Computed values

amorphous mixed oxide of indium, gallium and zinc in the atomic proportions 3:1:1, O atom (neighbours Zn at 1.93 Å (which has 4 O), In at 2.08 Å (5 O), In at 2.09 Å (5 O)), defect-free, quenched sample 8, 1 eV broadening, energy scale calibrated to ZnO's measured peak | LAK with a full core hole on r²SCAN geometries (remark: not checked against measurements; a learned potential made the glass) | O K-edge σ_abs at peak 1 of 3 1.08 Mb | O K-edge XAS peak cross-section (peak 2 of 3) 0.43 Mb | O K-edge absorption cross section at the 3rd of 3 peaks 0.62 Mb
amorphous In-Ga-Zn oxide (In:Ga:Zn = 2:1:3), O atom (of a hydroxyl; neighbours Zn at 2.03 Å (which has 4 O), In at 2.16 Å (5 O), In at 2.41 Å (6 O); H at 1.019 Å; 1.02 Å from the defect) at interstitial H (charge +1; as a hydroxyl; nearest metals Zn at 2.4 Å, Zn at 2.4 Å, In at 2.7 Å, In at 2.8 Å and In at 2.8 Å), 1 eV broadening, energy scale calibrated to ZnO's measured peak | LAK with a full core hole on r²SCAN geometries (remark: not checked against measurements; a learned potential made the glass) | O K-edge σ_abs at peak 1 of 2 0.83 Mb | O K-edge XAS peak cross-section (peak 2 of 2) 1.49 Mb
amorphous mixed oxide of indium, gallium and zinc in the atomic proportions 2:3:1, O atom (neighbours Ga at 1.94 Å (which has 5 O), Ga at 2.06 Å (5 O), In at 2.23 Å (5 O), In at 2.37 Å (6 O)), defect-free, quenched sample 8, 1 eV broadening, energy scale calibrated to ZnO's measured peak | r²SCAN with half a core hole (remark: not checked against measurements; a learned potential made the glass) | O K-edge σ_abs at peak 1 of 3 1.52 Mb | O K-edge XAS peak cross-section (peak 2 of 3) 0.87 Mb | O K-edge absorption cross section at the 3rd of 3 peaks 0.83 Mb
amorphous indium gallium oxide with an atomic In:Ga ratio of 1:2, O atom (neighbours Ga at 2.02 Å (which has 5 O), In at 2.07 Å (5 O), In at 2.11 Å (5 O), Ga at 2.20 Å (5 O); 2.73 Å from the defect) at an O vacancy (charge 0; the missing O was bonded to 2 In and 2 Ga; nearest metals Ga at 1.5 Å, In at 1.9 Å, In at 2.3 Å, Ga at 2.5 Å and Ga at 3.4 Å), 1 eV broadening, energy scale calibrated to ZnO's measured peak | LAK with a full core hole on r²SCAN geometries (remark: not checked against measurements; a learned potential made the glass) | O K-edge σ_abs at peak 1 of 4 0.85 Mb | O K-edge XAS peak cross-section (peak 2 of 4) 0.72 Mb | O K-edge absorption cross section at the 3rd of 4 peaks 0.82 Mb | O K-edge absorption cross section at the 4th of 4 peaks 0.48 Mb
amorphous mixed oxide of indium, gallium and zinc in the atomic proportions 4:1:1, O atom (neighbours Ga at 1.87 Å (which has 4 O), Ga at 1.98 Å (4 O), Zn at 2.05 Å (3 O), In at 2.18 Å (5 O); 2.54 Å from the defect) at an O vacancy (charge 0; the missing O was bonded to 2 In, 1 Ga and 1 Zn; nearest metals Zn at 1.7 Å, Ga at 1.7 Å, In at 2.4 Å, In at 2.4 Å and Ga at 3.3 Å), 1 eV broadening, energy scale calibrated to ZnO's measured peak | r²SCAN with half a core hole (remark: not checked against measurements; a learned potential made the glass) | O K-edge σ_abs at peak 1 of 2 1.09 Mb | O K-edge XAS peak cross-section (peak 2 of 2) 1.39 Mb
amorphous In-Ga-Zn oxide (In:Ga:Zn = 1:1:2), O atom (neighbours Zn at 1.89 Å (which has 4 O), Zn at 2.04 Å (5 O), Zn at 2.09 Å (4 O), Zn at 2.10 Å (4 O)), defect-free, quenched sample 6, 1 eV broadening, energy scale calibrated to ZnO's measured peak | r²SCAN with a full core hole (remark: not checked against measurements; a learned potential made the glass) | X-ray absorption cross section at the single peak of the oxygen K edge 1.28 Mb
amorphous mixed oxide of indium, gallium and zinc in the atomic proportions 1:3:6, O atom (neighbours Zn at 2.04 Å (which has 5 O), Zn at 2.07 Å (4 O), In at 2.08 Å (5 O), Zn at 2.15 Å (4 O); 2.41 Å from the defect) at an O vacancy (charge +2; the missing O was bonded to 1 In and 3 Zn; nearest metals Zn at 2.2 Å, Zn at 2.2 Å, Zn at 2.3 Å, In at 2.4 Å and Zn at 3.0 Å), 1 eV broadening, energy scale calibrated to ZnO's measured peak | r²SCAN with half a core hole (remark: not checked against measurements; a learned potential made the glass; includes a lasting rearrangement of the glass) | O K-edge σ_abs at peak 1 of 4 1.24 Mb | O K-edge XAS peak cross-section (peak 2 of 4) 0.92 Mb | O K-edge absorption cross section at the 3rd of 4 peaks 0.75 Mb | O K-edge absorption cross section at the 4th of 4 peaks 0.53 Mb
low-density a-InGaZnO4 model with ρ = 4.75 g·cm⁻³, O atom (neighbours Ga at 1.83 Å (which has 4 O), Ga at 1.93 Å (5 O), Ga at 1.99 Å (5 O); 2.71 Å from the defect) at an O vacancy (charge +2; the missing O was bonded to 1 In and 2 Ga; nearest metals In at 2.0 Å, Ga at 2.7 Å, Ga at 3.0 Å, Ga at 3.2 Å and Ga at 3.7 Å), 1 eV broadening, energy scale calibrated to ZnO's measured peak | LAK with a full core hole on r²SCAN geometries (remark: not checked against measurements; a learned potential made the glass; includes a lasting rearrangement of the glass) | O K-edge σ_abs at peak 1 of 4 1.15 Mb | O K-edge XAS peak cross-section (peak 2 of 4) 0.73 Mb | O K-edge absorption cross section at the 3rd of 4 peaks 0.71 Mb | O K-edge absorption cross section at the 4th of 4 peaks 0.42 Mb
amorphous mixed oxide of indium, gallium and zinc in the atomic proportions 3:2:1, O atom (neighbours Ga at 1.80 Å (which has 4 O), Ga at 1.89 Å (3 O), Zn at 1.94 Å (4 O); 3.0 Å from the defect) at an O vacancy (charge 0; the missing O was bonded to 1 In, 1 Ga and 1 Zn; nearest metals Zn at 1.5 Å, Ga at 1.7 Å, In at 2.5 Å, In at 3.1 Å and Ga at 3.4 Å), 1 eV broadening, energy scale calibrated to ZnO's measured peak | LAK with a full core hole on r²SCAN geometries (remark: not checked against measurements; a learned potential made the glass) | O K-edge σ_abs at peak 1 of 2 1.00 Mb | O K-edge XAS peak cross-section (peak 2 of 2) 0.89 Mb
amorphous mixed oxide of indium, gallium and zinc in the atomic proportions 2:2:1, O atom (neighbours Ga at 1.89 Å (which has 4 O), In at 2.13 Å (5 O), In at 2.27 Å (5 O), In at 2.32 Å (5 O)), defect-free, quenched sample 7, 1 eV broadening, energy scale calibrated to ZnO's measured peak | r²SCAN with half a core hole (remark: not checked against measurements; a learned potential made the glass) | O K-edge σ_abs at peak 1 of 4 1.25 Mb | O K-edge XAS peak cross-section (peak 2 of 4) 0.82 Mb | O K-edge absorption cross section at the 3rd of 4 peaks 0.82 Mb | O K-edge absorption cross section at the 4th of 4 peaks 0.45 Mb
amorphous indium gallium oxide with an atomic In:Ga ratio of 1:5, O atom (neighbours Ga at 1.91 Å (which has 5 O), Ga at 1.93 Å (5 O), Ga at 1.94 Å (5 O)), defect-free, quenched sample 8, 1 eV broadening, energy scale calibrated to ZnO's measured peak | LAK with a full core hole on r²SCAN geometries (remark: not checked against measurements; a learned potential made the glass) | O K-edge σ_abs at peak 1 of 5 0.85 Mb | O K-edge XAS peak cross-section (peak 2 of 5) 0.78 Mb | O K-edge absorption cross section at the 3rd of 5 peaks 0.96 Mb | O K-edge absorption cross section at the 4th of 5 peaks 0.44 Mb | O K-edge absorption cross section at the 5th of 5 peaks 0.47 Mb
amorphous mixed oxide of indium, gallium and zinc in the atomic proportions 1:4:1, O atom (neighbours Ga at 1.82 Å (which has 4 O), Ga at 1.87 Å (5 O), Zn at 1.94 Å (4 O)), defect-free, quenched sample 6, 1 eV broadening, energy scale calibrated to ZnO's measured peak | r²SCAN with half a core hole (remark: not checked against measurements; a learned potential made the glass) | O K-edge σ_abs at peak 1 of 3 1.02 Mb | O K-edge XAS peak cross-section (peak 2 of 3) 1.04 Mb | O K-edge absorption cross section at the 3rd of 3 peaks 0.73 Mb
amorphous gallium zinc oxide with an atomic Ga:Zn ratio of 1:2, O atom (neighbours Zn at 1.95 Å (which has 3 O), Zn at 1.96 Å (4 O), Zn at 1.98 Å (5 O), Zn at 1.99 Å (4 O); 2.65 Å from the defect) at an O vacancy (charge 0; the missing O was bonded to 1 Ga and 3 Zn; nearest metals Zn at 1.4 Å, Ga at 1.7 Å, Zn at 1.9 Å, Zn at 2.4 Å and Zn at 3.4 Å), 1 eV broadening, energy scale calibrated to ZnO's measured peak | LAK with a full core hole on r²SCAN geometries (remark: not checked against measurements; a learned potential made the glass) | O K-edge σ_abs at peak 1 of 3 0.78 Mb | O K-edge XAS peak cross-section (peak 2 of 3) 1.02 Mb | O K-edge absorption cross section at the 3rd of 3 peaks 0.47 Mb
amorphous mixed oxide of indium, gallium and zinc in the atomic proportions 1:3:2, O atom (neighbours Ga at 1.85 Å (which has 4 O), Zn at 1.93 Å (4 O), In at 2.12 Å (4 O); 2.63 Å from the defect) at an O vacancy (charge +2; the missing O was bonded to 2 Ga; nearest metals Ga at 1.6 Å, Ga at 2.7 Å, Zn at 2.8 Å, Ga at 3.1 Å and In at 3.5 Å), 1 eV broadening, energy scale calibrated to ZnO's measured peak | LAK with a full core hole on r²SCAN geometries (remark: not checked against measurements; a learned potential made the glass; includes a lasting rearrangement of the glass) | O K-edge σ_abs at peak 1 of 3 1.02 Mb | O K-edge XAS peak cross-section (peak 2 of 3) 0.76 Mb | O K-edge absorption cross section at the 3rd of 3 peaks 0.46 Mb
amorphous indium zinc oxide with an atomic In:Zn ratio of 2:1, O atom (neighbours Zn at 1.94 Å (which has 4 O), Zn at 2.05 Å (4 O), In at 2.16 Å (6 O), In at 2.33 Å (6 O)), defect-free, quenched sample 1, 1 eV broadening, energy scale calibrated to ZnO's measured peak | LAK with a full core hole on r²SCAN geometries (remark: not checked against measurements; a learned potential made the glass) | X-ray absorption cross section at the single peak of the oxygen K edge 1.00 Mb
amorphous indium zinc oxide with an atomic In:Zn ratio of 1:2, O atom (neighbours In at 2.11 Å (which has 5 O), In at 2.14 Å (6 O), In at 2.14 Å (6 O), In at 2.27 Å (5 O)), defect-free, quenched sample 2, 1 eV broadening, energy scale calibrated to ZnO's measured peak | r²SCAN with a full core hole (remark: not checked against measurements; a learned potential made the glass) | O K-edge σ_abs at peak 1 of 2 1.18 Mb | O K-edge XAS peak cross-section (peak 2 of 2) 0.74 Mb
Ga2O3 in the amorphous state, O atom (neighbours Ga at 1.82 Å (which has 4 O), Ga at 1.90 Å (6 O), Ga at 1.96 Å (6 O)), defect-free, quenched sample 8, 1 eV broadening, energy scale calibrated to ZnO's measured peak | r²SCAN with half a core hole (remark: not checked against measurements; a learned potential made the glass) | O K-edge σ_abs at peak 1 of 2 0.94 Mb | O K-edge XAS peak cross-section (peak 2 of 2) 1.14 Mb
amorphous mixed oxide of indium, gallium and zinc in the atomic proportions 3:1:2, O atom (neighbours Zn at 1.98 Å (which has 4 O), Zn at 1.99 Å (5 O), In at 2.12 Å (6 O), In at 2.26 Å (5 O)), defect-free, quenched sample 6, 1 eV broadening, energy scale calibrated to ZnO's measured peak | r²SCAN with half a core hole (remark: not checked against measurements; a learned potential made the glass) | O K-edge σ_abs at peak 1 of 3 1.17 Mb | O K-edge XAS peak cross-section (peak 2 of 3) 0.97 Mb | O K-edge absorption cross section at the 3rd of 3 peaks 0.46 Mb
amorphous indium gallium oxide with an atomic In:Ga ratio of 2:1, O atom (neighbours Ga at 1.95 Å (which has 6 O), Ga at 1.96 Å (5 O), In at 2.14 Å (6 O), Ga at 2.27 Å (5 O)), defect-free, quenched sample 2, 1 eV broadening, energy scale calibrated to ZnO's measured peak | r²SCAN with half a core hole (remark: not checked against measurements; a learned potential made the glass) | O K-edge σ_abs at peak 1 of 3 0.68 Mb | O K-edge XAS peak cross-section (peak 2 of 3) 1.04 Mb | O K-edge absorption cross section at the 3rd of 3 peaks 1.12 Mb
amorphous gallium zinc oxide with an atomic Ga:Zn ratio of 1:1, O atom (neighbours Ga at 1.77 Å (which has 4 O), Zn at 1.93 Å (4 O), Zn at 2.06 Å (4 O)), defect-free, quenched sample 2, 1 eV broadening, energy scale calibrated to ZnO's measured peak | r²SCAN with a full core hole (remark: not checked against measurements; a learned potential made the glass) | O K-edge σ_abs at peak 1 of 5 0.80 Mb | O K-edge XAS peak cross-section (peak 2 of 5) 0.85 Mb | O K-edge absorption cross section at the 3rd of 5 peaks 0.82 Mb | O K-edge absorption cross section at the 4th of 5 peaks 0.87 Mb | O K-edge absorption cross section at the 5th of 5 peaks 0.48 Mb
amorphous indium gallium oxide with an atomic In:Ga ratio of 1:1, O atom (of a hydroxyl; neighbours In at 2.11 Å (which has 5 O), In at 2.12 Å (6 O); H at 0.973 Å; 0.97 Å from the defect) at interstitial H (charge +1; as a hydroxyl; nearest metals In at 2.7 Å, In at 2.7 Å, In at 2.8 Å, Ga at 3.0 Å and Ga at 3.4 Å), 1 eV broadening, energy scale calibrated to ZnO's measured peak | r²SCAN with a full core hole (remark: not checked against measurements; a learned potential made the glass) | O K-edge σ_abs at peak 1 of 2 0.70 Mb | O K-edge XAS peak cross-section (peak 2 of 2) 1.10 Mb
amorphous Ga-Zn oxide (Ga:Zn = 2:1), O atom (neighbours Ga at 1.85 Å (which has 4 O), Ga at 1.85 Å (4 O), Zn at 2.02 Å (4 O)), defect-free, quenched sample 4, 1 eV broadening, energy scale calibrated to ZnO's measured peak | r²SCAN with a full core hole (remark: not checked against measurements; a learned potential made the glass) | O K-edge σ_abs at peak 1 of 3 1.05 Mb | O K-edge XAS peak cross-section (peak 2 of 3) 1.00 Mb | O K-edge absorption cross section at the 3rd of 3 peaks 0.43 Mb
amorphous gallium zinc oxide with an atomic Ga:Zn ratio of 5:1, O atom (neighbours Ga at 1.79 Å (which has 4 O), Ga at 1.81 Å (4 O)), defect-free, quenched sample 3, 1 eV broadening, energy scale calibrated to ZnO's measured peak | LAK with a full core hole on r²SCAN geometries (remark: not checked against measurements; a learned potential made the glass) | O K-edge σ_abs at peak 1 of 2 1.16 Mb | O K-edge XAS peak cross-section (peak 2 of 2) 0.64 Mb
amorphous gallium zinc oxide with an atomic Ga:Zn ratio of 1:5, O atom (of a hydroxyl; neighbours Zn at 1.97 Å (which has 4 O), Zn at 1.98 Å (4 O), Zn at 2.46 Å (5 O); H at 0.971 Å; 0.97 Å from the defect) at interstitial H (charge +1; as a hydroxyl; nearest metals Zn at 2.3 Å, Zn at 2.3 Å, Zn at 2.5 Å, Zn at 2.6 Å and Zn at 2.6 Å), 1 eV broadening, energy scale calibrated to ZnO's measured peak | LAK with a full core hole on r²SCAN geometries (remark: not checked against measurements; a learned potential made the glass) | O K-edge σ_abs at peak 1 of 2 1.35 Mb | O K-edge XAS peak cross-section (peak 2 of 2) 0.43 Mb
amorphous indium zinc oxide with an atomic In:Zn ratio of 1:1, O atom (neighbours Zn at 1.99 Å (which has 4 O), Zn at 2.05 Å (4 O), Zn at 2.06 Å (4 O), In at 2.26 Å (5 O)), defect-free, quenched sample 6, 1 eV broadening, energy scale calibrated to ZnO's measured peak | r²SCAN with a full core hole (remark: not checked against measurements; a learned potential made the glass) | O K-edge σ_abs at peak 1 of 3 1.14 Mb | O K-edge XAS peak cross-section (peak 2 of 3) 0.76 Mb | O K-edge absorption cross section at the 3rd of 3 peaks 0.59 Mb
amorphous mixed oxide of indium, gallium and zinc in the atomic proportions 1:1:4, O atom (neighbours Ga at 1.86 Å (which has 4 O), Zn at 1.93 Å (4 O), In at 2.13 Å (3 O); 2.64 Å from the defect) at an O vacancy (charge 0; the missing O was bonded to 1 In and 2 Zn; nearest metals Zn at 1.6 Å, Zn at 1.7 Å, In at 1.8 Å, Zn at 2.8 Å and In at 3.0 Å), 1 eV broadening, energy scale calibrated to ZnO's measured peak | r²SCAN with half a core hole (remark: not checked against measurements; a learned potential made the glass) | O K-edge σ_abs at peak 1 of 2 1.28 Mb | O K-edge XAS peak cross-section (peak 2 of 2) 0.49 Mb
amorphous In-Zn oxide (In:Zn = 1:5), O atom (neighbours Zn at 1.84 Å (which has 4 O), Zn at 1.98 Å (4 O), Zn at 2.05 Å (5 O), In at 2.16 Å (6 O)), defect-free, quenched sample 3, 1 eV broadening, energy scale calibrated to ZnO's measured peak | LAK with a full core hole on r²SCAN geometries (remark: not checked against measurements; a learned potential made the glass) | O K-edge σ_abs at peak 1 of 4 0.79 Mb | O K-edge XAS peak cross-section (peak 2 of 4) 0.85 Mb | O K-edge absorption cross section at the 3rd of 4 peaks 0.76 Mb | O K-edge absorption cross section at the 4th of 4 peaks 0.39 Mb
In2O3 in the amorphous state, O atom (neighbours In at 2.09 Å (which has 6 O), In at 2.16 Å (5 O), In at 2.19 Å (5 O), In at 2.26 Å (6 O)), defect-free, quenched sample 7, 1 eV broadening, energy scale calibrated to ZnO's measured peak | LAK with a full core hole on r²SCAN geometries (remark: not checked against measurements; a learned potential made the glass) | O K-edge σ_abs at peak 1 of 2 1.06 Mb | O K-edge XAS peak cross-section (peak 2 of 2) 0.72 Mb
amorphous indium zinc oxide with an atomic In:Zn ratio of 5:1, O atom (neighbours In at 2.11 Å (which has 6 O), In at 2.11 Å (5 O), In at 2.22 Å (5 O), In at 2.46 Å (6 O)), defect-free, quenched sample 4, 1 eV broadening, energy scale calibrated to ZnO's measured peak | LAK with a full core hole on r²SCAN geometries (remark: not checked against measurements; a learned potential made the glass) | O K-edge σ_abs at peak 1 of 3 1.05 Mb | O K-edge XAS peak cross-section (peak 2 of 3) 0.72 Mb | O K-edge absorption cross section at the 3rd of 3 peaks 0.32 Mb
amorphous mixed oxide of indium, gallium and zinc in the atomic proportions 1:2:1, O atom (neighbours Ga at 1.81 Å (which has 4 O), In at 2.01 Å (5 O), Zn at 2.48 Å (5 O)), defect-free, quenched sample 6, 1 eV broadening, energy scale calibrated to ZnO's measured peak | LAK with a full core hole on r²SCAN geometries (remark: not checked against measurements; a learned potential made the glass) | O K-edge σ_abs at peak 1 of 3 0.85 Mb | O K-edge XAS peak cross-section (peak 2 of 3) 0.81 Mb | O K-edge absorption cross section at the 3rd of 3 peaks 0.43 Mb
amorphous mixed oxide of indium, gallium and zinc in the atomic proportions 2:1:1, O atom (neighbours In at 2.07 Å (which has 5 O), In at 2.13 Å (6 O), In at 2.24 Å (6 O), In at 2.29 Å (5 O)), defect-free, quenched sample 5, 1 eV broadening, energy scale calibrated to ZnO's measured peak | r²SCAN with half a core hole (remark: not checked against measurements; a learned potential made the glass) | O K-edge σ_abs at peak 1 of 3 1.13 Mb | O K-edge XAS peak cross-section (peak 2 of 3) 0.87 Mb | O K-edge absorption cross section at the 3rd of 3 peaks 0.83 Mb